Calculated properties

Crystal, Space group, System, Theory, Result
Sc-Rh-Ni compound ScRh2Ni, No. 123, cell parameters taken from ScRh2Pt, DFT (PBEsol), D(E) averaged from about 0.2 eV below to about 0.2 eV above EF 1.216 states/eV per atom; ⟨vF⟩ 3.041 10⁵ m/s; maximum local spin moment 0.000 Bohr magnetons; unscreened plasma energy averaged over polarisation directions 5.129 eV; free-carrier plasma energy in the ab plane 5.215 eV; free-carrier plasma energy in the c direction 4.954 eV
Li5AlO4, P2/m, -, DFT (r2SCAN), electron effective mass m* 0.62 m_e
T′-La2CuO4, No. 139, (100)-plane biaxial strain: -0.75%, PBEsol+DMFT, maximum dynamically screened moment of a d shell in the paramagnetic state 0.156 Bohr magnetons; largest equal-time local magnetic moment of any d shell 0.731 Bohr magnetons; quasiparticle mass enhancement 1.472
Au4Al3, I4/mmm, +5.4% shear strain between [110] and [001], DFT-LDA, D(E) averaged from about 0.2 eV below to about 0.2 eV above EF 0.167 states/eV per atom
Ge3SiO8, No. 71, cell parameters taken from Sn3SiO8, DFT (r2SCAN), "mean NN distance 1.941 Å; ⟨dNN⟩ (Ge site, 6-fold coordination) 2.015 Å"
WCo2Ni, P4/mmm, -, hybrid DFT (HSE06), "single-crystal elastic constant C33 452.7 GPa; single-crystal elastic constant C44 185.0 GPa; Poisson's ratio (Voigt–Reuss–Hill average) 0.289; aggregate compressional wave velocity VP 6.128 km/s; speed of sound (shear waves, polycrystal) 3.341 km/s; ΘD (elastic) 495.7 K"
Ge2Sn4Se5Te, No. 156, (11-20)-plane biaxial strain: -0.5%, SevenNet-l3i5 (machine-learned potential), wavenumber of the lowest-lying optical phonon at the Brillouin zone centre (negative if imaginary) 24.21 cm^-1
Pt3CuAl2, P4/mmm, -, DFT (r2SCAN), calculated energy gap 0.0 eV